First-principles data

When B in an interstitial position (B_i) in InAl3P4 [P-43m, no. 215] (ordered alloy) is calculated with r2SCAN with HSE06 band edges (remark: a lower state may be missing), the highest stable charge is 3 e and the lowest stable charge is -1 e.
We ran r2SCAN with HSE06 band edges on Ni incorporated on the Ba sublattice (Ni_Ba) in rhombohedral BTO (remark: this method missed its lab check) and found that its highest stable charge is 2 e and its lowest stable charge is -1 e.
When Bi incorporated on the Mg sublattice (Bi_Mg) in Mg3CdTe4 [P-43m, no. 215] (ordered alloy) is calculated with HSE06, the highest stable charge is 1 e and the lowest stable charge is -1 e.
We ran HSE06 on Pt in an interstitial position (Pt_i) in InAlP2 [P-4m2, no. 115] (remark: a lower state may be missing; this method missed its lab check) and found that its highest stable charge is 1 e and its lowest stable charge is 0.00 e.
We ran DD-RSH-CAM on Cd incorporated on the Al sublattice (Cd_Al) in YAl3N4 [Cm, no. 8] (ordered-alloy cell, site 2a, N coordination number 4, mean interatomic distance to these N atoms 1.96 Å) (remark: a lower state may be missing; a further charge may be stable; this method missed its lab check) and found that its highest stable charge is 1 e and its lowest stable charge is -1 e.
When Co on La's site in hexagonal La2O3 [P-3m1] is calculated with r2SCAN with HSE06 band edges (remark: a further charge may be stable; the carriers may be the host's own; a charge may not be stable; this method missed its lab check), the highest stable charge is 4 e.
When Si incorporated on the Zn sublattice (Si_Zn) in MgZnSe2 [P-4m2, no. 115] (ordered alloy) is calculated with r2SCAN+rVV10 with HSE06 band edges (remark: a further charge may be stable), the highest stable charge is 2 e and the lowest stable charge is 0.00 e.
We ran r2SCAN+rVV10 with HSE06 band edges on Ru incorporated on the Al sublattice (Ru_Al) in GaAlSb2 [P-4m2, no. 115] (ordered alloy) and found that its highest stable charge is 1 e and its lowest stable charge is -1 e.